According to PBEsol, In3P2As [C2/m] has a volume of 26.5 A^3/atom.